Simulation summary

## Si (Fd3̄m), under uniaxial tension along [100], all other stress components relaxed
DFT-r2SCAN results
length of the most stretched Si–Si bond at 12.5% tensile strain: 2.421 Å
length of the most stretched Si–Si bond at 15% tensile strain: 2.438 Å
length of the most stretched Si–Si bond at 17.5% tensile strain: 2.456 Å
length of the most stretched Si–Si bond at 20% tensile strain: 2.475 Å
length of the most stretched Si–Si bond at 22.5% tensile strain: 2.495 Å
length of the most stretched Si–Si bond at 25% tensile strain: 2.513 Å

## CoSi₂ (Fm3̄m), fluorite-type structure, in uniaxial strain normal to (111), lateral lattice held
DFT-r2SCAN results
length of the most stretched Si–Si bond at 11.2% tensile strain: 2.936 Å
length of the most stretched Si–Si bond at 12% tensile strain: 2.963 Å
length of the most stretched Si–Si bond at 15% tensile strain: 3.031 Å
length of the most stretched Si–Si bond at 18% tensile strain: 3.095 Å
length of the most stretched Si–Si bond at 21% tensile strain: 3.158 Å
length of the most stretched Si–Si bond at 24% tensile strain: 3.215 Å